DFT results

InSe3Si (0001) surface (space group P-31m, no. 162) / HSE06, as a correction to r2SCAN+rVV10 / ionisation energy by HSE06: 6.33 eV / electron affinity by HSE06: 4.69 eV